Computed values

According to PET-OMat-S (machine-learned potential), IrTe5 (C2/m) has an energy of formation of -0.12 eV per atom.
At the HSE06 hybrid DFT level, neutral Sn on the Hf site (SnHf) in SnHf2MoS8 (C2/m, monoclinic) (24-atom cell) shows a density of states within about 0.4 eV of the Fermi level of 0.229 states/eV per atom.